tetragonal Sc2TiAl6 in I4_1/amd, #141 / DFT (r2SCAN) / modulus of rigidity (G) 87 GPa / elastic modulus (E) 203 GPa
Al4AsP3 in Pmn21 / DFT (r2SCAN) / modulus of rigidity (G) 48 GPa / elastic modulus (E) 122 GPa
monoclinic Ca2TaSbO7 in C2/m, #12 / DFT (r2SCAN) / modulus of rigidity (G) 107 GPa / elastic modulus (E) 265 GPa
orthorhombic CdIn3O5F in I2_12_12_1, #24 / r2SCAN+rVV10 / modulus of rigidity (G) 51 GPa / elastic modulus (E) 138 GPa
InTeI in P21/c / r2SCAN+rVV10 / modulus of rigidity (G) 7 GPa / elastic modulus (E) 18 GPa
monoclinic Bi2SF4 in C2/m, #12 / r2SCAN+rVV10 / modulus of rigidity (G) 27 GPa / elastic modulus (E) 72 GPa
hexagonal Ta2AlB6 in P6/mmm, #191 / DFT (r2SCAN) / modulus of rigidity (G) 169 GPa / elastic modulus (E) 422 GPa
rhombohedral MgAl2Te4 in R-3m, #166 / r2SCAN+rVV10 / modulus of rigidity (G) 16 GPa / elastic modulus (E) 41 GPa
monoclinic PbCdBr4 in P2/c, #13 / r2SCAN+rVV10 / modulus of rigidity (G) 8 GPa / elastic modulus (E) 20 GPa
Y2Zr4O11 in Cm / DFT (r2SCAN) / modulus of rigidity (G) 97 GPa / elastic modulus (E) 251 GPa; vs lab value: (ZrO2)0.8(Y2O3)0.2 (alloy, cubic, Fm-3m): Young's modulus = 185 GPa (single crystal, 293 K, static modulus, after annealing)
orthorhombic Ag2PdCl4 (silver tetrachloropalladate) in Pbca, #61 / r2SCAN+rVV10 / modulus of rigidity (G) 7 GPa / elastic modulus (E) 19 GPa
cubic Ca3TeO6 (calcium orthotellurate) in Ia-3, #206 / DFT (r2SCAN) / modulus of rigidity (G) 59 GPa / elastic modulus (E) 151 GPa
trigonal Zr2CI2 in P-3m1, #164 / r2SCAN+rVV10 / modulus of rigidity (G) 34 GPa / elastic modulus (E) 85 GPa
NaLi3O2 in P4/nmm / DFT (r2SCAN) / modulus of rigidity (G) 62 GPa / elastic modulus (E) 148 GPa
monoclinic Hf5Ir2Cu3AlSn4 in C2, #5 / DFT (r2SCAN) / modulus of rigidity (G) 73 GPa / elastic modulus (E) 186 GPa
rhombohedral Tl2YScTe4 in R-3m, #166 / r2SCAN+rVV10 / modulus of rigidity (G) 23 GPa / elastic modulus (E) 57 GPa
rhombohedral Zr5Pb2B8 in R-3m, #166 / DFT (r2SCAN) / modulus of rigidity (G) 79 GPa / elastic modulus (E) 193 GPa
TaCoNi2 in I4/mmm / DFT (r2SCAN) / modulus of rigidity (G) 102 GPa / elastic modulus (E) 267 GPa
MgCo2Al6O12 in I41/amd / r2SCAN+U / modulus of rigidity (G) 102 GPa / elastic modulus (E) 264 GPa
tetragonal CsNaCa2Re2O10 in P4/nmm, #129 / DFT (r2SCAN) / modulus of rigidity (G) 14 GPa / elastic modulus (E) 37 GPa
Cr2GaN in P63/mmc / DFT (r2SCAN) / modulus of rigidity (G) 111 GPa / elastic modulus (E) 268 GPa
orthorhombic Ti3NbGaGe7 in Imm2, #44 / DFT (r2SCAN) / modulus of rigidity (G) 84 GPa / elastic modulus (E) 206 GPa
WFeSi in Pnma / DFT (r2SCAN) / modulus of rigidity (G) 105 GPa / elastic modulus (E) 274 GPa
tetragonal Ba2MnWO8 in I-4, #82 / DFT (r2SCAN) / modulus of rigidity (G) 23 GPa / elastic modulus (E) 61 GPa